DFT results

At the vdW-DF-C09 level, rhombohedral BaSbO₃ in R3̄ shows an electron effective mass of 0.26 m0.
According to DFT-PBEsol, tetragonal Mg₂TaPt₃ in P4/mmm has a density of states N(E) averaged over approximately EF ± 0.4 eV of 0.422 states/eV per atom.
At the hybrid DFT (HSE06) level, the point defect Br_I in cubic Rb₃OI in Pm3̄m (substitution level 1/7) shows a calculated maximum gap around the Fermi energy of 1.688 eV and a calculated HOMO-LUMO gap of 1.688 eV.
According to PBEsol+D3(BJ), monoclinic InAl₂GaP₃As in Pm (remark: doubtful: it includes the strain energy of another functional's geometry) has a ΔE_mix vs. Pm InGa₃P₃As and Pm InAl₃P₃As of -2.942 meV atom⁻¹.